Simulation summary

Q: What does rVV10 give for Ba2Ca2IBr7 in Cm (on the lattice of Sr2Ca2IBr7)?
A: The calculated minimum vertical band gap is 3.396 eV.